[PW6B95-D3(BJ)//ωB97X-D3(BJ)] the gas-phase abstraction Ru(C2H5)Cp(CO)2 + NH2 → Ru(C2H4)Cp(CO)2 + NH3 (remark: the same calculation in ωB97M-V missed its lab check on transition metals' reaction enthalpies): reaction enthalpy at 298 K = -72.5 kJ/mol